{"formula": "C₆NbSi₅", "sg": "P4̄m2", "xc": "GFN1-xTB (tight binding)", "density of states within about 0.4 eV of the Fermi level [states/eV per atom]": 0.322, "shear modulus (Hill average) [GPa]": 94.59, "Young's modulus (Hill average) [GPa]": 241.4, "elastic constant C11 [GPa]": 343.8, "elastic constant C12 [GPa]": 67.49, "elastic constant C13 [GPa]": 128.6}
{"formula": "Cu₃Pd₄Pt", "sg": "Pmmm", "xc": "DFT-PBEsol", "elastic Debye temperature [K]": 316.6}
{"formula": "Mg3LaY2Ag3", "sg": "Amm2", "xc": "DFT-r2SCAN", "density of states within about 0.2 eV of the Fermi level [states/eV per atom]": 0.801}
{"formula": "Fe₃Re₁₃", "sg": "Amm2", "case": "on the lattice of Mn13Fe3", "xc": "DFT-r2SCAN", "calculated band gap [eV]": 0.00}
{"formula": "Br₆C₆", "sg": "P2₁/c", "xc": "r2SCAN+D4+SOC", "mean electron effective mass [m_e]": 0.66}
{"formula": "Co₂Cu₂Fe₃", "sg": "C2/m", "xc": "DFT (LDA)", "remark": "doubtful: it includes the strain energy of another functional's geometry", "formation energy [eV/atom]": 0.14}
{"formula": "RhSnTa₄", "sg": "I422", "xc": "DFT-PBEsol", "remark": "without LO-TO splitting", "highest zone-center phonon frequency [cm-1]": 296}
{"formula": "Na3Sc3Ga2N6", "sg": "P-6", "xc": "DFT-r2SCAN", "volume [Å³/atom]": 13.3}
{"formula": "Cd2Zn5Te7", "sg": "R3m", "case": "-0.5% biaxial strain in the (0001) plane", "xc": "DFT-r2SCAN", "volume [Å³/atom]": 30.2}
{"formula": "C6H9BrN2S2", "sg": "C2/c", "xc": "MACE-MPA-0+D3(BJ) (machine-learned potential)", "formation energy [eV/atom]": -0.17}
{"formula": "ordered MoSe₁.₅Te₀.₅", "sg": "P1̄", "case": "P-1 order with 46% unlike pairs", "xc": "DFT-r2SCAN", "remark": "doubtful: it includes the strain energy of another functional's geometry", "energy relative to the Pm order [meV/atom]": 39.60}
{"formula": "Hf₂RhV₃", "sg": "R3̄m", "case": "+0.5% biaxial strain in the (0001) plane", "xc": "DFT-r2SCAN", "strain normal to the (0001) plane [%]": -0.496}
{"formula": "Cs2MnF6", "sg": "P-3m1", "case": "+2% biaxial strain in the (0001) plane", "xc": "DFT-HSE06", "net magnetic moment [μB/atom]": 0.33}
{"formula": "LaCuAg3Si2", "sg": "Amm2", "xc": "DFT-r2SCAN", "remark": "doubtful: it includes the strain energy of another functional's geometry", "formation energy [eV/atom]": -0.30}
{"formula": "Ba₂O₈Pb₄Ti", "sg": "I4/mmm", "xc": "DFT-r2SCAN", "formation energy [eV/atom]": -1.99}
{"formula": "N₃Nb₂Ta", "sg": "I4/mmm", "xc": "PET-OMat-S (machine-learned potential)", "volume [Å³/atom]": 11.1}
{"formula": "GeNi₃SiTi", "sg": "P6̄m2", "xc": "mBEEF", "density of states within about 0.2 eV of the Fermi level [states/eV per atom]": 0.646}
{"formula": "BePb₃S₄", "sg": "I4̄2m", "xc": "DFT-PBEsol", "lowest optical phonon at the zone centre (negative if imaginary) [cm⁻¹]": -55.87}
{"formula": "Al₉Cu₄Ni₂", "sg": "P3̄m1", "case": "at 5 GPa", "xc": "EAM (force field)", "volume [Å³/atom]": 15.1}
{"formula": "O₃SnZn", "sg": "R32", "xc": "DFT-r2SCAN", "volume [Å³/atom]": 11.4}
{"formula": "In4Ga3P3As4", "sg": "R3m", "case": "at 4.5 GPa", "xc": "revPBE0", "calculated smallest direct gap [eV]": 1.733}
{"formula": "AuCs₅O₂Te", "sg": "P4/mmm", "case": "+0.75% uniaxial strain along [001]", "xc": "DFT-r2SCAN", "volume [Å³/atom]": 39.4}
{"formula": "Ti2CuAl", "sg": "Pmmm", "case": "+1.5% biaxial strain in the (001) plane", "xc": "DFT-PBEsol", "calculated band gap [eV]": 0.00}
{"formula": "YTa7O19", "sg": "P-6c2", "case": "+1.5% biaxial strain in the (0001) plane, other dimensions held", "xc": "DFT-PBEsol", "lowest optical phonon at the zone centre (negative if imaginary) [cm⁻¹]": 40.47, "mean electronic relative permittivity": 5.579, "long-wavelength refractive index (mean over directions)": 2.362, "birefringence (extraordinary less ordinary index)": 0.055}